When InB₇P₈ [Pmm2] (6 GPa) is calculated with GFN1-xTB (tight binding) (remark: doubtful: it relaxed to a cell whose proportions differ from the given one's by over 8%), the DOS within ~0.4 eV of EF is 0.121 states/eV per atom. When MnNiTi₂O₆ [R3] is calculated with PBE+U, the enthalpy of formation is -2.78 eV atom⁻¹. We ran WC on In₂NP [R3m] (-1% isotropic strain within the (0001) plane) and found that its V/N is 20.3 Å³/atom. We ran WC on KBaTi₂O₆ [P4/mmm] and found that its DOS within ~0.2 eV of EF is 0.483 states/eV per atom. When Ga₃AlAs₄ [Pm] is calculated with DFT (PBE), the harmonic mean of the directional hole effective masses is 0.095 m₀. When HgZnOS [P3m1] is calculated with DFT (PBEsol), the enthalpy of formation is -0.48 eV atom⁻¹. When ThGa₂ [I4₁/amd] (+0.8% isotropic strain within the (001) plane) is calculated with r2SCAN meta-GGA (remark: without LO-TO splitting), the highest optical phonon frequency at Γ is 264 cm-1. When HfSiC₂ [P6₃mc] is calculated with PET-OMAD-S (machine-learned potential), the GH is 56.51 GPa, the modulus of elasticity (Hill average) is 152.5 GPa, the elastic modulus C11 is 275.1 GPa, the elastic modulus C12 is 103.2 GPa, the elastic modulus C13 is 123.2 GPa and the elastic modulus C33 is 264.4 GPa.